According to r²SCAN, LaYNiCu [#38] has an atomic volume of 22.3 Å³ per atom.

At the PBEsol level, NiPtAl2O8 [#47] shows an atomic volume of 9.4 Å³ per atom.

At the r²SCAN level, Zr5MnSb2 [#140] (remark: doubtful) shows an atomic volume of 21.5 Å³ per atom.

At the PBEsol level, SrGaNbO5 [C2/c] shows an atomic volume of 13.6 Å³ per atom.

At the MACE-MPA-0 (machine-learned potential) level, NiTaO4 [#109] shows an atomic volume of 11.3 Å³ per atom.

According to PBEsol, SrGaN [#129] has an atomic volume of 18.2 Å³ per atom.

At the r²SCAN level, IrCoGa2 [#123] shows an atomic volume of 12.8 Å³ per atom.

According to PET-OMAD-S (machine-learned potential), WTi2VC4 [#12] has an atomic volume of 9.7 Å³ per atom.

At the PBEsol level, chalcopyrite ZnSnN2 [I-42d] shows an atomic volume of 13.4 Å³ per atom.

At the HSE06 level, Pb4SnS5 [I4/m] shows an atomic volume of 26.2 Å³ per atom.

According to PBEsol, ZrTi3Ta4Ge4 [#38] has an atomic volume of 17.1 Å³ per atom.

At the MACE-MPA-0 (machine-learned potential) level, Ag3AuSn4Sb4 [#215] shows an atomic volume of 27.2 Å³ per atom.

At the HSE06 level, Pb2MgGeSe3S [#25] shows an atomic volume of 25.0 Å³ per atom.

According to HSE06+D3, SiTe2 [P21/c] has an atomic volume of 34.7 Å³ per atom.

At the r²SCAN level, Ag3Cu7 [#99] shows an atomic volume of 13.2 Å³ per atom.

According to r²SCAN, Ir4Pt4Cu5Ni [P1] has an atomic volume of 13.5 Å³ per atom.